Computed values

LDA predicts that MoMnAs in P-43m has an electronic DOS in a window of about ±0.4 eV centered on the Fermi energy of 0.488 states/eV per atom. rMS-RPBEl gives Co21NiPt2 in Immm an electronic DOS in a window of about ±0.4 eV centered on the Fermi energy of 0.881 states/eV per atom, a spin polarization near the Fermi level of -66.63 % and a largest on-site spin moment of 1.849 Bohr magnetons. PBEsol+SOC predicts that LaGa₃ in I4/mmm, #139 (same cell size and shape as YGa₃) has an electronic DOS in a window of about ±0.4 eV centered on the Fermi energy of 0.615 states/eV per atom. MS-PBEl predicts that CdCrRh4Ga2 in P4/mmm (remark: doubtful: the average over energy may be far from the value at the Fermi level itself, and can even change the other way) has an electronic DOS in a window of about ±0.4 eV centered on the Fermi energy of 0.431 states/eV per atom. r²SCAN+rVV10 gives Si in Cmcm (remark: doubtful) an electronic DOS in a window of about ±0.4 eV centered on the Fermi energy of 0.363 states/eV per atom. optB88-vdW gives ordered Mo₀.₂₅W₀.₇₅Te₂ in Cm, #8 an electronic DOS in a window of about ±0.4 eV centered on the Fermi energy of 0.269 states/eV per atom. LDA predicts that Y₄AsSb₂Se in Imma, #74 (Imma-ordered, unlike-pair fraction 46%) has an electronic DOS in a window of about ±0.4 eV centered on the Fermi energy of 0.270 states/eV per atom. r²SCAN predicts that CdCu₇O₈ in P3m1, #156 has an electronic DOS in a window of about ±0.4 eV centered on the Fermi energy of 1.037 states/eV per atom. r²SCAN predicts that ZrTaVMoS8 in Pmm2 has an electronic DOS in a window of about ±0.4 eV centered on the Fermi energy of 0.393 states/eV per atom, a spin polarization near the Fermi level of 32.45 % and a largest on-site spin moment of 0.991 Bohr magnetons. SG4 predicts that CuAgSi₄Sb₆ in Cm, #8 has an electronic DOS in a window of about ±0.4 eV centered on the Fermi energy of 0.207 states/eV per atom. PBEsol gives ordered Hf₂.₅Ti₁.₅W₃ in Pm, #6 an electronic DOS in a window of about ±0.4 eV centered on the Fermi energy of 1.295 states/eV per atom. r²SCAN gives Si₂CGe in Cm, #8 ((001)-plane biaxial strain: -0.75%) an electronic DOS in a window of about ±0.4 eV centered on the Fermi energy of 0.101 states/eV per atom, an energy relative to the unstrained structure of 1.418 meV/atom and an average in-plane stress (σ_xx + σ_yy)/2 (tensile > 0) of -1.912 GPa.